{"compound": "orthorhombic TlO4Cl (001) surface", "space_group": "Pnma", "system": "film 11.2 angstroms in thickness", "method": "DFT (r2SCAN)", "CBM depth below vacuum [eV]": 2.2}
{"compound": "Cd2SnSiAs4 (100) surface", "space_group": "I-4", "system": "film 14.9 angstroms in thickness", "method": "hybrid DFT (HSE06)", "CBM depth below vacuum [eV]": 3.7}
{"compound": "TlGeSbBr6 (11-20) surface", "space_group": "P312", "system": "film 7.1 angstroms in thickness", "method": "hybrid DFT (HSE06)", "CBM depth below vacuum [eV]": 3.4}
{"compound": "SrTl2O2", "space_group": "R-3m", "system": "2D slab, layer count 2", "method": "HISS", "CBM depth below vacuum [eV]": 2.8}
{"compound": "MgMn2O8", "space_group": "P-3m1", "system": "sheet, 2 layers", "method": "LDA+U", "CBM depth below vacuum [eV]": 6.7}
{"compound": "Ga2Al3As2Sb3 (11-20) surface", "space_group": "R3m", "system": "film 8.4 angstroms in thickness", "method": "hybrid DFT (HSE06)", "CBM depth below vacuum [eV]": 3.9}
{"compound": "Zn3SeTe2 (10-10) surface", "space_group": "P63mc", "system": "film 3.6 angstroms in thickness", "method": "DFT (r2SCAN)", "CBM depth below vacuum [eV]": 3.2}
{"compound": "InAl3As2Sb2 (11-20) surface", "space_group": "P3m1", "system": "film 6.4 angstroms in thickness", "method": "hybrid DFT (HSE06)", "CBM depth below vacuum [eV]": 4.3}
{"compound": "ScSeCl", "space_group": "Pmmn", "system": "2D slab, layer count 2", "method": "DFT (r2SCAN)", "CBM depth below vacuum [eV]": 4.6}
{"compound": "Mn3PtS8", "space_group": "R-3m", "system": "sheet, 1 layer", "method": "HISS", "CBM depth below vacuum [eV]": 5.6}
{"compound": "Cd3O2S (010) surface", "space_group": "Cc", "system": "film 11.3 angstroms in thickness", "method": "r²SCAN+rVV10", "CBM depth below vacuum [eV]": 5.2}
{"compound": "Ga2AlPAs2", "space_group": "Imm2", "system": "(010) surface, 7.9 Å film", "method": "HSE06@PBE", "CBM depth below vacuum [eV]": 3.8}
{"compound": "BaPbHgO2Br2", "space_group": "Cm", "system": "(010) surface, 10.3 Å film", "method": "DFT (r2SCAN)", "CBM depth below vacuum [eV]": 2.2}
{"compound": "Cs2RbMnO4", "space_group": "Imm2", "system": "(100) surface, 15.7 Å film", "method": "HISS", "CBM depth below vacuum [eV]": 1.5}
{"compound": "Ag2TeS3 (010) surface", "space_group": "Cc", "system": "film 5.7 angstroms in thickness", "method": "PBEsol+D3", "CBM depth below vacuum [eV]": 3.8}
{"compound": "ThOHCl", "space_group": "R-3m", "system": "2D slab, layer count 3", "method": "DFT (r2SCAN)", "CBM depth below vacuum [eV]": 3.8}
{"compound": "vanadium(IV) telluride (VTe2)", "space_group": "R3m", "system": "2D slab, layer count 4", "method": "r²SCAN+rVV10", "remark": "doubtful", "CBM depth below vacuum [eV]": 5.1}
{"compound": "Mo4Se7S", "space_group": "R3m", "system": "2D slab, number of layers: 1", "method": "rev-vdW-DF2", "remark": "doubtful", "CBM depth below vacuum [eV]": 4.1}
{"compound": "sodium iodate (NaIO3)", "space_group": "Pnma", "system": "(100)-oriented surface, film 6.4 angstroms in thickness", "method": "SCAN+rVV10", "CBM depth below vacuum [eV]": 3.1}
{"compound": "NaBTiO4 (100) surface", "space_group": "I-4", "system": "film 7.4 angstroms in thickness", "method": "r²SCAN+D3(BJ)-ATM", "CBM depth below vacuum [eV]": 4.1}
{"compound": "In5N3As2 (11-20) surface", "space_group": "R-3m", "system": "film 3.5 angstroms in thickness", "method": "r²SCAN+D4", "CBM depth below vacuum [eV]": 4.5}
{"compound": "GeRhTe3", "space_group": "R-3", "system": "sheet, 1 layer", "method": "DFT (LDA)", "CBM depth below vacuum [eV]": 4.6}
{"compound": "α-ZrNCl", "space_group": "Pmmn", "system": "sheet, 2 layers", "method": "TM", "CBM depth below vacuum [eV]": 4.6}
{"compound": "zirconium disulphide (ZrS2)", "space_group": "R-3m", "system": "2D slab, layer count 3", "method": "r²SCAN+D3(BJ)-ATM", "CBM depth below vacuum [eV]": 5.4}